{"formula": "Bi2SiTe5", "sg": "C2/m", "xc": "r2SCAN+rVV10", "density [g/cm³]": 6.71, "energy above competing phases [meV/atom]": 62, "cohesive energy [eV/atom]": 2.96, "states at Fermi level [per eV per atom]": 0.49}
{"formula": "Li2O", "sg": "Fm-3m", "measured": "density = 2 g/cm³ (293 K), cohesive energy = 4.04 eV per atom (cubic, atomization enthalpy at 298 K, thermochemical cycle)", "xc": "r²SCAN", "density [g/cm³]": 2.08, "energy above competing phases [meV/atom]": -734, "cohesive energy [eV/atom]": 3.98}
{"formula": "Ga3Mn4Nb2C3", "sg": "Cmcm", "xc": "r²SCAN", "density [g/cm³]": 7.26, "energy above competing phases [meV/atom]": 51, "cohesive energy [eV/atom]": 5.06, "states at Fermi level [per eV per atom]": 0.31}
{"formula": "Re2MoNaO6", "sg": "P-1", "xc": "r²SCAN", "density [g/cm³]": 8.45, "energy above competing phases [meV/atom]": 45, "cohesive energy [eV/atom]": 5.68}
{"formula": "NbWCo2", "sg": "P4/nmm", "xc": "r²SCAN", "density [g/cm³]": 11.66, "energy above competing phases [meV/atom]": 70, "cohesive energy [eV/atom]": 5.96, "states at Fermi level [per eV per atom]": 0.48}
{"formula": "Cr2O3", "sg": "P321", "measured": "Cr2O3 (eskolaite, R-3c): density = 5.22 g/cm³", "xc": "r2SCAN+U", "density [g/cm³]": 5.20, "energy above competing phases [meV/atom]": 36}
{"formula": "VNb2O5", "sg": "Pca21", "xc": "r2SCAN+U", "density [g/cm³]": 5.71, "energy above competing phases [meV/atom]": -8}
{"formula": "PdLaGe", "sg": "Pnma", "xc": "r²SCAN", "density [g/cm³]": 7.95, "energy above competing phases [meV/atom]": 50, "cohesive energy [eV/atom]": 4.94, "states at Fermi level [per eV per atom]": 0.89}